DFT results

formula; functional; remark; thermodynamic threshold energy at 0 K [eV]
gas-phase dissociative ionization e⁻ + PH(iPr) → PH + iPr⁺ + 2 e⁻; r2SCAN-D4//ωB97X-D3(BJ); not checked against measurements; 9.87